DFT results

Crystal	System	Method	Remark	Result
amorphous Ga-Zn oxide (Ga:Zn = 5:1)	Zn atom (bonded to 4 O; 3.26 Å from the defect) at an O vacancy (charge 0; the missing O was bonded to 3 Ga; nearest metals Ga at 1.5 Å, Ga at 1.5 Å, Ga at 2.0 Å, Ga at 3.2 Å and Zn at 3.3 Å)	r2SCAN meta-GGA	such values missed their lab check; a learned potential made the glass	quadrupole coupling C_Q of ⁶⁷Zn -16.5 MHz; field-gradient asymmetry η 0.20
amorphous In-Zn mixed oxide with a molar In-to-Zn ratio of 1:2	Zn atom (bonded to 4 O; 3.02 Å from the defect) at interstitial H (charge -1; as H on metal; nearest metals Zn at 1.7 Å, Zn at 1.8 Å, In at 2.9 Å, Zn at 3.0 Å and Zn at 3.2 Å)	HSE06 on r²SCAN geometries	such values missed their lab check; a learned potential made the glass; usually not the lowest form at this charge; the sign means little, as η is near 1	quadrupole coupling C_Q of ⁶⁷Zn 20.0 MHz